Computed values

formula, system, method, remark, result
CH3O on Me-amd-precovered Ru(0001) (3.1 Me-amd/nm²), "1.59 nm² cell, Me-amd: N,N'-dimethylacetamidinate", r2SCAN+rVV10//rev-vdW-DF2, the same calculation in rev-vdW-DF2 missed its lab check on clean surfaces, "formation energy (against CH4(g), H2O(g) and H2(g)) 0.96 eV"
CH3C(O)2CHC(CH3)O adsorbed on Rh(100), -, r2SCAN+rVV10//rev-vdW-DF2, the same calculation in rev-vdW-DF2 missed its lab check, "formation energy (against CH4(g), H2O(g) and H2(g)) 4.76 eV"
SiHCl2(ads) on Mo3Si(110) with Si termination and a precoverage of 8.9 Si/nm², supercell area of 1.35 nm², r2SCAN+rVV10//rev-vdW-DF2, the same calculation in rev-vdW-DF2 missed its lab check on clean surfaces, "formation energy (against HCl(g), SiH4(g) and H2(g)) -2.66 eV; change in adsorption energy from the clean surface (positive if weaker) 0.24 eV"
Ga substituting for As near the interface of Al2O3 with the cation-terminated In0.5Ga0.5As(001) surface, "8.0 Å into the In0.5Ga0.5As from interface 1, the upper cation-terminated (001) face of In0.5Ga0.5As against Al2O3, at a site bonded to 2 Ga + 2 In, Fermi level at the VBM of In0.5Ga0.5As, against α-Ga and grey As", HSE06, one site in one model; a hybrid's energy for a metal is a doubtful reference; not checked against measurements, formation energy (charge +2) 2.72 eV; formation energy (charge +1) 2.38 eV; formation energy (charge 0) 2.29 eV; formation energy (charge -1) 2.74 eV; formation energy (charge -2) 3.52 eV
SiI2CH3 adsorbed on Si/Ti-terminated Ti5Si3(0001), -, RPBE//rev-vdW-DF2, the same calculation in rev-vdW-DF2 missed its lab check; the program warned about an electronic state, "formation energy (against CH4(g), SiH4(g), HI(g) and H2(g)) -2.56 eV"
interstitially incorporated C close to where the Al2O3 film meets the 4H-SiC(0001) substrate, "1.0 Å into the amorphous Al2O3 from interface 1, the Si face, (0001), of 4H-SiC against Al2O3, bonded to 1 O + 1 Si at charge +2, bonded to 1 Al + 1 H + 1 O + 1 Si at charge -2, Fermi level at the VBM of 4H-SiC, against graphite", HSE06, one site in one model; includes a wider rearrangement of the stack; the defect moves or rebonds away from this site; not converged with the cell's size; not checked against measurements, formation energy (charge -2) 9.05 eV
Sn replacing Ga near the interface of an amorphous HfO2 layer on amorphous InGaZnO4, "6.2 Å into the amorphous InGaZnO4 from interface 1, at a site bonded to 4 O, Fermi level at the VBM of amorphous InGaZnO4, against grey Sn and α-Ga", HISS, one site in one model; a hybrid's energy for a metal is a doubtful reference; not checked against measurements, formation energy (charge +1) -1.50 eV
"F_i defect in amorphous In-Ga-Zn oxide, cation ratio In:Ga:Zn = 5:1:6", "site where it relaxes to a fluoride ion at charge -1, F bonded to Ga at 2.02 Å, In at 2.33 Å, Zn at 2.45 Å, EF at the conduction band bottom, against ½F2", DD-PBE0, a learned potential made the glass; not checked against measurements; one site in one model; includes a lasting rearrangement of the glass, formation energy (charge -1) -3.45 eV
interstitial N2 in a-InGaZnO with In:Ga:Zn = 3:2:1, "void-adjacent site where it sits as molecular N2 in charge state 0, neither N bonded to a metal, EF at the CBM, relative to N2 gas", DD-PBE0, a learned potential made the glass; not checked against measurements; without dispersion; one site in one model; includes a lasting rearrangement of the glass, formation energy (charge 0) 1.61 eV
C_ad on the Si-terminated tetragonal WSi2(112) slab already carrying Si adatoms at an areal density of 14.5 nm⁻², supercell area of 1.24 nm², r2SCAN+rVV10//rev-vdW-DF2, the same calculation in rev-vdW-DF2 missed its lab check on clean surfaces; the search may have missed a lower arrangement of the layer, formation energy (against CH4(g) and H2(g)) 0.86 eV
Ga replacing Al near the interface of an amorphous Al2O3 layer on amorphous InGa3Zn2O8, "1.8 Å into the amorphous Al2O3 from interface 1, at a site bonded to 4 O, Fermi level at the VBM of amorphous InGa3Zn2O8, against α-Ga and fcc Al", r2SCAN, one site in one model; not checked against measurements, formation energy (charge 0) 2.82 eV
one F atom replacing one O atom in a-InGaZnO4 cooled at a rate of 270 K ps⁻¹, "mean over sites, Fermi level at the conduction band minimum, against ½F2 and ½O2", HISS, "a learned potential made the glass; not checked against measurements; some of its traps are shallow in r2SCAN, and may ionise in a larger cell", formation energy (charge -1) 0.25 eV
"vacancy on the Si site near the interface of SiO2 on the polar faces of 4H-polytype SiC, model 3", "3.2 Å into the 4H-SiC from interface 1, the Si face, (0001), of 4H-SiC against SiO2, at a site bonded to 4 C, Fermi level at the VBM of 4H-SiC, against Si", r2SCAN, one site in one model; not checked against measurements, formation energy (charge -1) 8.20 eV; formation energy (charge -2) 9.78 eV; formation energy (charge -3) 12.21 eV; formation energy (charge -4) 15.15 eV
O vacancy near the interface of orthorhombic Hf0.5Zr0.5O2(100) on amorphous Al2O3, "2.9 Å into the amorphous Al2O3 from interface 2, at a site bonded to 3 Al, Fermi level at the VBM of orthorhombic Hf0.5Zr0.5O2, against O2 molecules", HSE06, one site in one model; not checked against measurements, formation energy (charge +1) 1.87 eV; formation energy (charge 0) 5.77 eV
"SiICH3–ScSi(010) adsorption system (scandium/silicon surface termination, Miller indices in the c < a < b setting)", -, optB88-vdW//rev-vdW-DF2, "the same calculation in rev-vdW-DF2 missed its lab check; some starts fell apart, so it may be short-lived", "formation energy (against CH4(g), SiH4(g), HI(g) and H2(g)) -0.29 eV"
interstitial-type O defect near the boundary of non-crystalline HfO2 on non-crystalline Al2O3, "0.9 Å into the amorphous HfO2 from interface 1, bonded to 1 Hf + 1 O at charge +2, bonded to 2 Al + 1 Hf at charge -2, Fermi level at the VBM of amorphous HfO2, against O2 molecules", HISS, one site in one model; includes a wider rearrangement of the stack; not converged with the cell's size; not checked against measurements, formation energy (charge +1) -1.15 eV; formation energy (charge 0) 1.02 eV
N_i point defect near the SiO2-on-Si3N4 interface, "1.7 Å into the amorphous SiO2 from interface 1, bonded to 3 Si at charge +1, bonded to 2 Si at charge -3, Fermi level at the VBM of amorphous Si3N4, against N2 molecules", HSE06, one site in one model; includes a wider rearrangement of the stack; the defect moves or rebonds away from this site; not converged with the cell's size; its depth differs with its charge; not checked against measurements, formation energy (charge -2) 6.93 eV; formation energy (charge -3) 8.70 eV
an O vacancy near the interface of HfO2/SiO2 on Si(110), "1.2 Å into the amorphous SiO2 from interface 1, the upper (110) face of Si against SiO2, at a site bonded to 2 Si, Fermi level at the VBM of Si, against O2 molecules", HISS, one site in one model; a charge may be bound only by the small cell; not checked against measurements, formation energy (charge -2) 9.57 eV
"H* on Si-terminated MnP-type RhSi(011), axes b < a < c, pre-covered by 8.8 Cl/nm²", supercell area of 1.58 nm², r2SCAN+rVV10//rev-vdW-DF2, the same calculation in rev-vdW-DF2 missed its lab check on clean surfaces, formation energy (against H2(g)) -0.46 eV; change in adsorption energy from the clean surface (positive if weaker) -0.08 eV
Zr(CH3)/D0_23-ZrAl3(110) (Al-terminated), -, RPBE//rev-vdW-DF2, the same calculation in rev-vdW-DF2 missed its lab check, "formation energy (against Zr(s), CH4(g) and H2(g)) 0.44 eV"
Si vacancy near the Al2O3/Si(001) interface, "0.2 Å into the Si from interface 1, the upper (001) face of Si against Al2O3, at a site bonded to 2 O + 2 Si, Fermi level at the VBM of Si, against Si", HISS, one site in one model; includes a wider rearrangement of the stack; not converged with the cell's size; not checked against measurements, formation energy (charge -1) 3.19 eV
adsorbed CH3CH2O on Ir(111) (cyclopentadienyl precoverage 1.9 nm⁻²), supercell area of 1.61 nm², RPBE//rev-vdW-DF2, the same calculation in rev-vdW-DF2 missed its lab check on clean surfaces; the layer has a lower arrangement that the search missed, "formation energy (against CH4(g), H2O(g) and H2(g)) 2.77 eV"
SiHCl2 adsorbed on Si-terminated TaSi2(10-12) precovered with 11.8 Si per nm², 1.53 nm² cell, optB88-vdW//rev-vdW-DF2, the same calculation in rev-vdW-DF2 missed its lab check on clean surfaces, "formation energy (against HCl(g), SiH4(g) and H2(g)) -2.65 eV"
an O vacancy near the interface of Al2SiO5 on GaN(0001), "3.3 Å into the amorphous Al2SiO5 from interface 1, the Ga face, (0001), of GaN against Al2SiO5, at a site bonded to 2 Al + 1 Si, Fermi level at the VBM of GaN, against O2 molecules", r2SCAN, one site in one model; not checked against measurements, formation energy (charge +1) 5.18 eV; formation energy (charge 0) 6.45 eV
N replacing O near the interface of an amorphous HfO2 layer on amorphous InGaZn4O7, "0.7 Å into the amorphous HfO2 from interface 2, at a site bonded to 3 Hf, Fermi level at the VBM of amorphous InGaZn4O7, against N2 molecules and O2 molecules", r2SCAN, one site in one model; includes a wider rearrangement of the stack; not converged with the cell's size; not checked against measurements, formation energy (charge +2) 2.77 eV
interstitial H in amorphous In-Hf-Zn oxide (In:Hf:Zn = 3:1:2), "mean over sites, Fermi level at the conduction band minimum, against ½H2", HSE06 (relaxed in HSE06), a learned potential made the glass; not checked against measurements, "formation energy (charge +1) -0.45 eV; formation energy (charge -1, counting only the hydride at -1) 0.66 eV"
interstitial F in amorphous Ga-Zn-O with an Ga/Zn atomic ratio of 5/1, "site where it relaxes to a fluoride ion in charge state -1, F coordinated to two Ga atoms at 1.96 and 2.03 Å, EF at the CBM, relative to ½F2", HSE06 (relaxed in HSE06), a learned potential made the glass; not checked against measurements; one site in one model; includes a lasting rearrangement of the glass, formation energy (charge -1) -3.43 eV
Al(C2H5)Cl adsorbed on Al-terminated NiAl(100), -, optB88-vdW//rev-vdW-DF2, the same calculation in rev-vdW-DF2 missed its lab check, "formation energy (against Al(s), CH4(g), HCl(g) and H2(g)) -1.54 eV"
one F atom replacing one O atom in amorphous Ga-Zn oxide (Ga:Zn atomic ratio 1:1), "4-site mean, cations around the defect anion: 1 Ga and 2 Zn, EC − EF = 0, ref. ½F2 and ½O2", HSE06, a learned potential made the glass; not checked against measurements, formation energy (charge +1) -0.40 eV
"SiClI2/HfSi(210) (Si termination, lattice parameters b < c < a)", -, RPBE//rev-vdW-DF2, "the same calculation in rev-vdW-DF2 missed its lab check; some starts fell apart, so it may be short-lived", "formation energy (against HCl(g), SiH4(g), HI(g) and H2(g)) -3.16 eV"
interstitial O near SiO2-covered polar faces of GaN, "0.1 Å into the GaN from interface 1, the Ga face, (0001), of GaN against SiO2, bonded to 2 Si at charge 0, bonded to 2 Ga at charge -2, Fermi level at the VBM of GaN, against O2 molecules", r2SCAN, one site in one model; the defect moves or rebonds away from this site; not checked against measurements, formation energy (charge 0) 0.05 eV
atomic H adsorbed on Si-terminated CoSi2(111) precovered with 2.7 Me-amd per nm², "1.49 nm² cell, Me-amd: N,N'-dimethylacetamidinate", RPBE//rev-vdW-DF2, the same calculation in rev-vdW-DF2 missed its lab check on clean surfaces; the layer rearranges into a lower form than its reference, formation energy (against H2(g)) -0.15 eV